DFT results

| crystal | space group | case | method | remark | result |
|---|---|---|---|---|---|
| InGaZnO₄ in the amorphous state | - | O atom (bonded to 1 Ga and 3 Zn; 2.37 Å from the defect) at interstitial H (charge -1; as a hydroxyl; nearest metals Zn at 2.1 Å, Ga at 2.4 Å, In at 2.5 Å, Zn at 2.6 Å and Zn at 2.7 Å) | r2SCAN | not checked against measurements; a learned potential made the glass; metals trap two of the electrons, and in HSE06 such forms are almost never as stable as charge +1; includes a lasting rearrangement of the glass; without the cell's charged background, about 0.2 eV higher per unit of positive charge; with the core hole its sign may differ | O 1s binding energy shift in the initial-state approximation, relative to the O mean in the pristine film -0.26 eV; initial-state O 1s core-level binding energy shift relative to the same atom in the defect-free structure 0.00 eV |
| elemental silicon (Si) | #227 | substitutional Ge on the Si site at the (111) extrinsic stacking fault, in the q = 0 charge state | HSE06 on r2SCAN geometries (VASP) | not checked against measurements | ΔE_seg (site adjacent to the fault plane, nearest position, negative = segregation favored) 0.006 eV; segregation energy at the lowest-energy site near the fault (negative = bound) -0.014 eV |
| InMe3 adsorbed on Ru(0001), with a full layer of H in fcc hollows | - | coverage 0.99 per nm², intact | rev-vdW-DF2 | not checked against measurements | energy of adsorption, negative when adsorption is favorable -0.58 eV |
| bare molybdenum(110) | - | reaction [C6H17N2Si]* + Mo(C6H6)2 → [C6H17N2Si]Mo(C6H6)* + C6H6 at a full inhibitor layer of bis(dimethylamino)dimethylsilane (bound by SiMe2(NMe2)2 → SiC6H17N2* + ½ H2; 2.0 per nm²), simulation cell cross-section 1.54 nm² | optB88-vdW//r2SCAN+rVV10 | not checked against measurements; a spectator ligand has slipped on or left its metal; a structure isn't fully relaxed; from a constrained structure, not a true saddle | transition-state energy relative to the separated reactants 1.75 eV |